First-principles data

When BaMgTe2O7 in Ama2 is calculated with DFT (r2SCAN), the highest linear electro-optical (Pockels) coefficient is 1.72 pm/V, the largest product of the cubed refractive index and the Pockels coefficient is 13.4 pm/V and the maximum electro-optic figure of merit n³r/ε (ε along the field) is 0.82 pm/V.
When CdSiAsP in I2₁2₁2₁ is calculated with DFT (r2SCAN), the highest linear electro-optical (Pockels) coefficient is 4.09 pm/V, the largest product of the cubed refractive index and the Pockels coefficient is 138 pm/V and the maximum electro-optic figure of merit n³r/ε (ε along the field) is 10.7 pm/V.
We ran DFT (r2SCAN) on BaHfB₂O₆ in R3̄c and found that its highest linear electro-optical (Pockels) coefficient is 0.00 pm/V, its largest product of the cubed refractive index and the Pockels coefficient is 0.00 pm/V and its maximum electro-optic figure of merit n³r/ε (ε along the field) is 0.00 pm/V.
We ran DFT (r2SCAN) on Rb2Be2Si2O7 in Pnn2 and found that its highest linear electro-optical (Pockels) coefficient is 0.94 pm/V, its largest product of the cubed refractive index and the Pockels coefficient is 3.53 pm/V and its maximum electro-optic figure of merit n³r/ε (ε along the field) is 0.63 pm/V.
When Ru2SbAs3 in Pm is calculated with DFT (r2SCAN), the highest linear electro-optical (Pockels) coefficient is 1.35 pm/V, the largest product of the cubed refractive index and the Pockels coefficient is 127 pm/V and the maximum electro-optic figure of merit n³r/ε (ε along the field) is 4.05 pm/V.
We ran DFT (r2SCAN) on Na₂GeO₃ in Cmc2₁ and found that its highest linear electro-optical (Pockels) coefficient is 1.01 pm/V, its largest product of the cubed refractive index and the Pockels coefficient is 4.28 pm/V and its maximum electro-optic figure of merit n³r/ε (ε along the field) is 0.58 pm/V.
We ran DFT (r2SCAN) on half-Heusler RhScTe and found that its highest linear electro-optical (Pockels) coefficient is 6.34 pm/V, its largest product of the cubed refractive index and the Pockels coefficient is 371 pm/V, its maximum electro-optic figure of merit n³r/ε (ε along the field) is 18.3 pm/V and its refraction index is 3.883.
When Sr6Ta2O11 in P1 is calculated with DFT (r2SCAN), the highest linear electro-optical (Pockels) coefficient is 1.09 pm/V, the largest product of the cubed refractive index and the Pockels coefficient is 7.54 pm/V and the maximum electro-optic figure of merit n³r/ε (ε along the field) is 0.46 pm/V.
We ran DFT (r2SCAN) on NbKF₆ in P4₂/mcm and found that its highest linear electro-optical (Pockels) coefficient is 0.00 pm/V, its largest product of the cubed refractive index and the Pockels coefficient is 0.00 pm/V and its maximum electro-optic figure of merit n³r/ε (ε along the field) is 0.00 pm/V.
We ran r2SCAN and r2SCAN+rVV10 on ordered ZnTe₀.₅Se₀.₅ in I4̄2d and found that its highest linear electro-optical (Pockels) coefficient is 3.34 pm/V, its largest product of the cubed refractive index and the Pockels coefficient is 64.4 pm/V and its maximum electro-optic figure of merit n³r/ε (ε along the field) is 6.45 pm/V.
When Sr2MgGe2O7 in P-421m is calculated with DFT (r2SCAN), the highest linear electro-optical (Pockels) coefficient is 0.35 pm/V, the largest product of the cubed refractive index and the Pockels coefficient is 1.74 pm/V and the maximum electro-optic figure of merit n³r/ε (ε along the field) is 0.19 pm/V.
We ran DFT (r2SCAN) on Na₃POS₃ in Cmc2₁ and found that its highest linear electro-optical (Pockels) coefficient is 1.57 pm/V, its largest product of the cubed refractive index and the Pockels coefficient is 9.15 pm/V and its maximum electro-optic figure of merit n³r/ε (ε along the field) is 1.07 pm/V.
We ran DFT (r2SCAN) on NdAl₃B₄O₁₂ in R32 and found that its highest linear electro-optical (Pockels) coefficient is 1.46 pm/V, its largest product of the cubed refractive index and the Pockels coefficient is 8.38 pm/V and its maximum electro-optic figure of merit n³r/ε (ε along the field) is 0.87 pm/V.
When Cu₂CaF₈ in I422 is calculated with DFT (r2SCAN), the highest linear electro-optical (Pockels) coefficient is 0.84 pm/V, the largest product of the cubed refractive index and the Pockels coefficient is 3.70 pm/V and the maximum electro-optic figure of merit n³r/ε (ε along the field) is 0.74 pm/V.
We ran r2SCAN+U on TiInF₅ in Immm and found that its highest linear electro-optical (Pockels) coefficient is 0.00 pm/V, its largest product of the cubed refractive index and the Pockels coefficient is 0.00 pm/V and its maximum electro-optic figure of merit n³r/ε (ε along the field) is 0.00 pm/V.
We ran r2SCAN and r2SCAN+rVV10 on La3Au3Sb4 in I-43d and found that its highest linear electro-optical (Pockels) coefficient is 0.37 pm/V, its largest product of the cubed refractive index and the Pockels coefficient is 40.1 pm/V, its maximum electro-optic figure of merit n³r/ε (ε along the field) is 1.44 pm/V and its refraction index is 4.756.